Calculated properties

According to r2SCAN+rVV10, polar orthorhombic (Pca21) Hf0.5Zr0.5O2 with Gd on 6.25% of the cation sites and compensating vacancies on 1.56% of the O sites ((001) film at -2% biaxial strain, one quasi-random Hf15Zr15Gd2O63 cell) has a mean Z* of Gd of 4.07 e, a mean Z* of Hf of 5.22 e, a mean Z* of Zr of 5.30 e and a mean Z* of O of -2.64 e.
According to r2SCAN+rVV10, O-deficient, Gd-doped monoclinic ZrO2 (P21/c), 6.25% of cation sites holding Gd and 1.56% of O sites empty for charge neutrality (epitaxially strained to the (111) plane of the polar phase at +2% biaxial strain, in its own lowest-energy orientation, single Zr30Gd2O63 SQS) has a mean Z* of Gd of 3.98 e, a mean Z* of Zr of 5.29 e and a mean Z* of O of -2.64 e.
According to r2SCAN+rVV10, gadolinium-doped tetragonal Hf0.5Zr0.5O2 (space group P42/nmc) with Gd on 12.5% of its cation sites and compensating vacancies on 3.12% of its O sites (fully relaxed, single Hf14Zr14Gd4O62 SQS) (remark: the tetragonal cell is distorted, and is tetragonal only on average; nearer to cubic than to tetragonal) has a mean Z* of Gd of 4.06 e, a mean Z* of Hf of 5.24 e, a mean Z* of Zr of 5.35 e and a mean Z* of O of -2.65 e.
At the r2SCAN+rVV10 level, polar orthorhombic (Pca21) ZrO2 with Gd on 6.25% of the cation sites, Ga on 6.25% of the cation sites and compensating vacancies on 3.12% of the O sites (stress-free, one quasi-random Zr28Gd2Ga2O62 cell) shows a mean Z* of Gd of 4.02 e, a mean Z* of Zr of 5.30 e, a mean Z* of Ga of 3.43 e and a mean Z* of O of -2.63 e.
At the r2SCAN+rVV10 level, Pca2_1 Hf0.5Zr0.5O2:(Gd,Sc) with 3.12% Gd and 3.12% Sc on the cation sublattice and 1.56% charge-compensating V_O on the O sublattice (fully relaxed, single Hf15Zr15GdScO63 SQS) shows a mean Z* of Gd of 3.99 e, a mean Z* of Hf of 5.22 e, a mean Z* of Zr of 5.31 e, a mean Z* of Sc of 4.03 e and a mean Z* of O of -2.63 e.
According to r2SCAN+rVV10, HfO2 (polar orthorhombic Pca2₁) doped with Gd on 6.25% of the cation sublattice and charge-balanced by vacancies on 1.56% of O sites ((001) film, -3% biaxial strain, one Hf30Gd2O63 SQS) has a mean Z* of Gd of 4.08 e, a mean Z* of Hf of 5.18 e and a mean Z* of O of -2.60 e.
According to r2SCAN+rVV10, Hf0.5Zr0.5O2 in the monoclinic P21/c phase with cation-site fractions of 12.5% Gd and 6.25% Ti and a compensating O-site vacancy fraction of 3.12% (fully relaxed, single Hf13Zr13Gd4Ti2O62 SQS) has a mean Z* of Gd of 4.04 e, a mean Z* of Hf of 5.13 e, a mean Z* of Zr of 5.21 e, a mean Z* of Ti of 4.86 e and a mean Z* of O of -2.59 e.
According to r2SCAN+rVV10, monoclinic (P21/c) HfO2 with Gd on 6.25% of the cation sites, Sc on 6.25% of the cation sites and compensating vacancies on 3.12% of the O sites (stress-free, one quasi-random Hf28Gd2Sc2O62 cell) has a mean Z* of Gd of 3.98 e, a mean Z* of Hf of 5.07 e, a mean Z* of Sc of 3.86 e and a mean Z* of O of -2.54 e.